| crystal | space group | case | method | remark | result |
|---|---|---|---|---|---|
| fluorinated wurtzite ZnO(10-10), with 11.9 F per nm² | - | surface Zn atom (bonded to O and 2 F, and to O of the adsorbate; 0.9 Å below the adsorbate-free surface's top heavy atom) beside intact adsorbed EtOH, coverage 0.75 per nm² | r²SCAN+rVV10 | the surface is metastable, as it has a lower form | bond length Zn-O 1.91 Å; shortest bond length Zn-F 2.00 Å; longest bond length Zn-F 2.07 Å; bond length Zn-O (to the adsorbate) 2.01 Å |
| 4H-silicon carbide | - | substitutional S on the Si site (SSi), 4H host, defect with charge 0 and Cs point-group symmetry | r2SCAN | - | mean distance from S to 3 C neighbours (for the defect's S) 1.811 Å; net spin moment 0 μB |
| Pb2ZrTiO6 | R3m | interstitial Pt | HSE06 + a hydrogenic model with r²SCAN's band mass | a lower state may be missing; spin-orbit coupling matters here, and is left out; less sure for a partly filled d or f shell; the host's gap is unsure; this method missed its lab check | transition level above valence band (+1/0) 3.92 eV; transition level below conduction band (+1/0) 0.00 eV |
| surface reaction Ru(CO)5_ads → Ru(CO)4_ads + CO_ads on Ru(0001) with a H precoverage of 7.5 × 10¹⁴ atoms/cm² | - | supercell area of 1.59 nm² | rev-vdW-DF2 | this method missed its lab check on clean surfaces' barriers; a ligand is bound by another atom than usual; it may split as it lands | activation barrier from the adsorbed reactant 0.19 eV |
| 2-atom Ni nanocluster on a single-layer 1T-PtSe2 nanosheet | - | lowest-energy flat-lying configuration | r²SCAN+rVV10 | - | shortest Ni-Ni distance within the cluster 2.53 Å; shortest distance to a surface Se atom 2.17 Å; net Bader charge on the cluster 0.52 e; net Hirshfeld spin moment on the cluster 0.0 μB; adhesion energy against the free cluster frozen in this shape (positive if bound) 3.79 eV |
| V_C near the SiO2/4H-SiC(1-100) interface | - | in 4H-SiC at 0.2 Å from interface 1, a (1O, 3Si)-coordinated site | HSE06 | one site in one model; the defect moves or rebonds away from this site; its rebonding leaves an atom further out short of a bond; this method missed its lab check | isotropic Si-29 hyperfine coupling of the atom with the most spin (charge state -1) -94.7 MHz |
| tetragonal P4mm PbZr0.5Ti0.5O3(001) ferroelectric capacitor with Pd(001) electrodes under short-circuit boundary conditions | - | 16 cation planes thick, ending in (Zr,Ti)O2 below and PbO above, ordered alloy, fcc Pd strained to fit the film, single domain, polarized toward the top interface, planes counted from the interface that the polarization points away from | r²SCAN+rVV10 | not checked against measurements | out-of-plane polar cation-anion offset in cation plane 1 0.35 Å; out-of-plane polar cation-anion offset in cation plane 2 0.46 Å; out-of-plane polar cation-anion offset in cation plane 3 0.37 Å; out-of-plane polar cation-anion offset in cation plane 4 0.50 Å; out-of-plane polar cation-anion offset in cation plane 5 0.37 Å; out-of-plane polar cation-anion offset in cation plane 6 0.50 Å |
| wurtzite GaN | P63mc | interstitial O, charge -2, C3v symmetry, local vibrational mode: the highest of 3 found about its light atoms, degenerate | r2SCAN | - | harmonic wavenumber 864 cm-1; harmonic wavenumber (¹⁸O in place of ¹⁶O at the defect's O) 859 cm-1; harmonic wavenumber (¹⁵N in place of ¹⁴N at an N 2.36 Å from the defect's O) 841 cm-1 |
| amorphous InZnO_x (In/Zn = 1/2) | - | O atom (neighbours Zn at 2.01 Å (which has 4 O), Zn at 2.01 Å (4 O), Zn at 2.04 Å (4 O), In at 2.21 Å (6 O)), non-defective cell, melt-quench realization 7, spectrum broadened by 1 eV, photon energies calibrated using the experimental ZnO peak | r²SCAN with half a core hole | such values missed their lab check; a learned potential made the glass | onset of the O K-edge absorption (where the cross-section reaches 0.25 Mb) 531.90 eV; centroid of the O K-edge absorption (over 528 to 548 eV) 538.25 eV; peak energy of the O K-edge absorption (the only peak) 535.3 eV |
| hydroxylated β-Ga2O3(010), with 5.8 terminal OH and 5.8 bridging OH per nm² | - | O atom (in C4H10GaO3; bonded to 2 O; accepting an H bond from O) of the adsorbed product of the step O-GaEt2* + O3 → O-GaEt(CH2CH2-OOOH)* (earlier: GaEt3 binds at O-H and loses Et as C2H6), coverage 0.73 per nm² | PBEsol ΔSCF on r²SCAN+rVV10 geometries | not checked against measurements; the product may have lower forms; less sure, as electrons probably drifted into a level that the hole pulls down | core-level O 1s binding-energy shift (relative to O bonded to 2 O in gaseous O3) -7.22 eV |
| alpha-aluminum oxide | - | substitutional Se on the O site (SeO), orientationally averaged, +4 charge state, Se displaced on relaxation into an interstitial–vacancy-like pair, without phonon–carrier scattering | HSE06 (partly with r²SCAN force constants) + T-matrix and Boltzmann transport | the same calculation in r2SCAN missed its lab check on dopants that give free carriers; the defect's scattering is probably a little low | lattice thermal conductivity at 300 K (1e17 defects/cm³) 37.3 W/(m K); lattice thermal conductivity at 300 K (1e18 defects/cm³) 36.9 W/(m K); lattice thermal conductivity at 300 K (1e19 defects/cm³) 33.9 W/(m K); lattice thermal conductivity at 300 K (1e20 defects/cm³) 22.0 W/(m K); lattice thermal conductivity at 300 K (1e21 defects/cm³) 9.75 W/(m K) |
| Ta | P42/mnm | interstitial He, another low site, He next to 4 Ta, 1.88 Å from the nearest ideal Ta site | r2SCAN | - | shortest He-Ta distance 2.06 Å |
| reaction SiF3-SiH2PH2 + HF2⁻ in water that cleaves the Si-Si bond (cluster model of P-doped silicon) | - | explicit solvation by 3 further H2O, 1 mol dm⁻³ etchant, by an associative mechanism | ωB97M-V/SMD//B3LYP-D4 | this method missed its lab check | electronic energy of the first intermediate relative to the separated reactants (adduct) -81.5 kJ/mol; electronic energy of the second transition state relative to the separated reactants (Si-F forms and H transfer) -62.7 kJ/mol; electronic energy of the second intermediate relative to the separated reactants (adduct) -85.6 kJ/mol; electronic energy of the third transition state relative to the separated reactants (Si-Si breaks) -32.1 kJ/mol; electronic energy of the third intermediate relative to the separated reactants (with the bond broken and a new group on the center) -42.5 kJ/mol; electronic energy of the fourth transition state relative to the separated reactants (2 H transfers) -40.2 kJ/mol |
| gas-phase dissociative ionization e⁻ + Ru(CO)4(py) → Ru(CO)3(py)⁺ + CO + 2 e⁻ | - | py: pyridine | B2GP-PLYP-D3(BJ)//ωB97X-D3(BJ) | not checked against measurements | thermochemical threshold energy at 0 K 7.99 eV |
| CuAu-I ordered GaInAs2 | P-4m2 | pair made of a Ga vacancy and substitutional Sn on the In site (VGa–SnIn), atomically ordered alloy, global-minimum geometry for each charge state q | HSEsol | not checked against measurements | relaxation volume (charge -2, Fermi level at the valence band top) -17.0 Å³; relaxation volume (charge -2, Fermi level at the conduction band bottom) -47.6 Å³; slope of the formation energy with tensile biaxial strain in the (001) plane (charge -2, Fermi level at the valence band top) 113 meV/%; slope of the formation energy with tensile strain under uniaxial stress along [100] of the tetragonal cell (charge -2, Fermi level at the valence band top, minimum over orientations) 53 meV/%; slope of the formation energy with tensile strain under uniaxial stress along [100] of the tetragonal cell (charge -2, Fermi level at the valence band top, maximum over orientations) 57 meV/% |
| Si0.5Ge0.5(100)-(2×1):F (one F per dimer atom) | - | etch step (*Ge)(*GeF)(*Si)SiF + H(g) → (*Ge)(*GeF)SiHF + *Si• (H• breaking the Si-Si back bond), at a site with one Si that starts bonded to F at 1.59, Si at 2.35, Ge at 2.39 and Ge at 2.47 Å, whose 2.35 Å bond breaks, 1.22 nm² cell | rev-vdW-DF2//r²SCAN+rVV10 | not checked against measurements; one random arrangement of the alloy | reaction energy (from the separated reactants to the product) -1.24 eV; reaction energy (from the separated reactants to the product, at the best site found) -1.33 eV |
| TiN (titanium mononitride) | Fm-3m | ordered alloy with B substituting for 1 of 8 N atoms, neutral Ti8N7B cell of symmetry Fm-3m, in tension along [100], other stresses relaxed | r2SCAN | - | distance between the Ti-N neighbours that the load stretches most (at 0% tensile strain) 2.127 Å; distance between the Ti-N neighbours that the load stretches most (at 1% tensile strain) 2.155 Å; distance between the Ti-N neighbours that the load stretches most (at 2.5% tensile strain) 2.199 Å; distance between the Ti-N neighbours that the load stretches most (at 5% tensile strain) 2.278 Å; distance between the Ti-N neighbours that the load stretches most (at 7.5% tensile strain) 2.360 Å; distance between the Ti-N neighbours that the load stretches most (at 10% tensile strain) 2.457 Å |
| Re (rhenium) | P6_3/mmc | O–vacancy complex, O adjacent to 3 Re, relative to the vacancy-free host and O2 gas | PBEsol on rescaled r²SCAN geometries | not checked against measurements | solution energy (without zero-point energy) 1.29 eV; solution energy (with zero-point energy from r2SCAN) 1.33 eV |
| aqueous cleavage of the Si-Cl bond of Si(SiH3)3-Cl (a cluster model of silicon after a halogen's etch) by HO2⁻ (keeping its O-O bond) | - | explicit solvation by 3 further H2O, 1 mol dm⁻³ etchant, by an associative mechanism | ωB97M-V/SMD//B3LYP-D4 | this method missed its lab check; rough, as its top isn't a saddle | Gibbs energy barrier at 25 °C (largest rise from the reactants or any minimum reached first) 15.7 kJ/mol; log10 of the Eyring rate per bond in s⁻¹ (25 °C, 1 mol/L of etchant) 10.0 |
| clean W(110) | - | C atom (bonded to H, 2 C and Mo, and to W of the surface; C-C 1.45 to 1.53 Å, C-Mo 2.32 Å, C-surface W 2.33 Å) of intact adsorbed Mo(C6H6)2, surface coverage 0.88 nm⁻² | PBEsol ΔSCF on r²SCAN+rVV10 geometries | not checked against measurements; partly dissociated, with a bond stretched by over 18% | core-level C 1s binding-energy shift (relative to C bonded to H, 2 C and Mo in gaseous Mo(C6H6)2, after adding the adsorbate-free surface's work function) -0.72 eV |
| monoclinic hafnia | P2_1/c | pair made of substitutional Mg on the Hf site and substitutional C on the O site (MgHf–CO), charge 0, spin 1, on the O site with 3 Hf at a mean 2.08 Å, about C1 symmetry, nucleus: Hf with 6 O at 2.09 to 2.18 Å and 1 C at 2.34 Å, 2.34 Å from the atom with the most spin | HSE06 | the ground state is unsure; the isotropic part lacks core polarization | principal ¹⁷⁷Hf hyperfine value (smallest in size) 46.5 MHz; principal ¹⁷⁷Hf hyperfine value (middle in size) 47.9 MHz; principal ¹⁷⁷Hf hyperfine value (largest in size) 62.3 MHz |
| tetragonal BTO | P4mm | substitutional Mn on the Ba site (MnBa) | DD-RSH-CAM | the perfect host is probably unstable at 0 K; this method missed its lab check on levels | zero phonon line (hole capture at charge 0) 2.25 eV; relaxation energy (hole capture at charge 0) 1.94 eV; mean phonon energy (hole capture at charge 0) 37 meV; lower bound on the Huang Rhys factor (hole capture at charge 0) 52.1; classical barrier to nonradiative capture (hole capture at charge 0) 0.01 eV |
| clean Cr2O3(01-12) | - | reaction Cr(CH3COO)2* + CH3COOH(g) → Cr(CH3COO)3* + H* (on O) at a top Cr atom (originally bonded to 5 O), 1.32 nm² supercell | rev-vdW-DF2//r²SCAN+rVV10 | not checked against measurements; a state may be metastable; the last uptake includes an O atom's return to its site | reaction energy of the ligand's uptake -2.06 eV |
| Ir(CH2CHCH2) adsorbed on an IrSi(011) slab (axes b < a < c), Si-terminated and precovered with 2.5 Cl per nm² | - | supercell area of 1.57 nm² | RPBE//rev-vdW-DF2 | the same calculation in rev-vdW-DF2 missed its lab check on clean surfaces | formation energy (against Ir(s), CH4(g) and H2(g)) 3.01 eV; change in adsorption energy from the clean surface (positive if weaker) -0.09 eV |